* fourth intermediate in the aqueous oxidation of the Si-H bond of SiF3-H by H2O2 with F⁻, 3 further explicit waters, etchant at 1 mol/L, its parts already together, multistep oxidation; at this point: adduct: B3LYP-D4/C-PCM Si-H bond distance (bond to the leaving group) 1.500 Å, silicon–oxygen distance in the new bond 1.841 Å, angle θ between the newly formed bond and the bond to the leaving group (LG) 84 °
* elementary step HCHO* → HCO* + H* on EtCp-covered Ru(0001) (1.9 EtCp nm⁻²), 1.59 nm² surface supercell: RPBE//rev-vdW-DF2 (remark: not checked against measurements; an adsorbed state may be short-lived) reaction energy with each species adsorbed separately -0.21 eV
* pentatitanium trisilicide (Ti<sub>5</sub>Si<sub>3</sub>) (No. 193), Be<sub>Si</sub>: r2SCAN Be magnetic moment 0 μ_B, relaxation volume ΔV<sub>rel</sub> -2.5 Å³, nearest Be–Ti separation 2.52 Å, nearest Be–Si separation 3.01 Å
* amorphous SiO2 on amorphous InGaZnO4 (model 2), added F atom (bonded to 1 Si at 1.92 Å and 1 In at 2.19 Å with an angle of 100°; 1.4 Å into the amorphous SiO2 from the interface) at an O vacancy with added 2 F (charge 0; 1.8 Å into the amorphous SiO2 from the interface) in a stack: PBEsol ΔSCF on HSE06 geometries (remark: atoms' shifts narrowly missed their lab check; one small model of the interface) F 1s photoelectron binding energy E<sub>b</sub> (from the a-InGaZnO<sub>4</sub> valence-band top, scale anchored to one experimental line) 683.10 eV